Calculated properties

MACE-MPA-0 (machine-learned potential) gives neutral interstitial H in NbN (I41md) (36-atom cell, N-rich) a formation energy of 0.46 eV.
RPBE predicts that a Sb dopant on a Se site (site 2 of 4) in ordered ZnS0.5Se0.5 (P3m1) (25% Sb) has a calculated electronic gap between occupied and empty levels of 0.000 eV.
SevenNet-l3i5+D3(BJ) (machine-learned potential) gives KAgO2 (P21/c) a V/N of 15.3 Å3/atom.
DFT-HSE06 gives LiZnP (F-43m) a calculated band-gap energy of 1.94 eV. When it is measured, the band gap is 2.04 eV (direct).
DFT (LDA) gives an ultrathin sheet of β-GaSe (P63/mmc) (2 layers) an E_vac − E_CBM of 4.37 eV. In the lab, GaSe (phase not stated) shows an electron affinity of 3.35 eV.
PBE+D3(BJ) gives a (100)-oriented surface of Al5NP4 (Imm2) (3.7 Å film) a valence band maximum below the vacuum level of 5.99 eV.
DFT-PBE gives an In dopant on a W site in a sheet of WTe2 (25% In) a vertical distance between the top and bottom atoms of 3.713 angstrom, an average of the 6 shortest interatomic distances from the doping site of 2.955 angstrom and a per-atom area change ΔA/A0 of 8.830 %.
PBE0 gives Cs4NBr (P-43m) a calculated band-gap energy of 0.52 eV.
HSE06@PBE predicts that As2Se3 (P21/c) has a calculated band-gap energy of 1.57 eV. In experiments on it, the band gap is 1.8 eV.
PET-OMAD-S (machine-learned potential) gives a (010)-oriented surface of ordered NbAs0.5P0.5 (Imm2) (8.5 Å film) an E_surf of 2.57 J/m².
DFT-PBEsol predicts that a neutral Ag-on-Zn antisite in Ag2ZnO4 (I41/amd) (28-atom cell) has a total spin magnetic moment of the cell of 0.958 Bohr magnetons and a maximum local spin moment of 0.201 Bohr magnetons.
SevenNet-0 (machine-learned potential) gives CuAu-ordered GaP0.5As0.5 a C44 of 35.02 GPa, a Hill-averaged Poisson ratio of 0.309, a vL (polycrystal) of 4.839 km s⁻¹, a speed of sound (shear waves, polycrystal) of 2.542 km s⁻¹ and a θD^el of 301.4 K.
revPBE+D3(BJ) gives the (11-20) surface of rhombohedral Sb (R-3m) (6.6 Å film) an E_vac − E_CBM of 4.08 eV.
DFT-PBE gives InGa2Sb3 (Cm) a cell parameter a of 7.780 angstrom, a unit cell dimension b of 13.48 angstrom and a length of lattice vector c of 4.501 angstrom.
DFT-PBEsol predicts that the (11-20) surface of Mg2AsCl (R3m) (10.9 Å film) has a valence band maximum below the vacuum level of 4.54 eV.
DFT-PBEsol predicts that a (11-20)-oriented surface of NiAl6 (R-3m) (7.1 Å film) has a calculated band-gap energy of 0.00 eV.